DFT results

1. an O vacancy with added N near the interface of amorphous HfO2 on amorphous SiO2, 1.2 Å into the amorphous HfO2 from interface 1: TASK (remark: one site in one model; a metastable level in HSE06; the same calculation in HSE06 missed its lab check) thermodynamic transition level ε(0/-1) relative to the valence band maximum of amorphous HfO2 1.27 eV